[LAK on r²SCAN geometries] amorphous InGaZnO4, O atom (bonded to 4 In; 3.67 Å from the defect) at an O vacancy holding one H (charge -1; as H on metal; the missing O was bonded to 2 Ga and 1 Zn; nearest metals In at 2.0 Å, In at 2.1 Å, In at 2.4 Å, Ga at 2.8 Å and Ga at 3.5 Å) (remark: such values missed their lab check; a learned potential made the glass; it may ionize in a larger cell; metals trap two of the electrons, and in HSE06 such forms are almost never as stable as charge +1): ¹⁷O QCC (C_Q) = -1.06 MHz